Simulation summary

* YLu₃Ni₄Sb₄ in #215: PBEsol bulk modulus B0 105 GPa
* Zr₂TaC₂N in #164: r2SCAN bulk modulus B0 274 GPa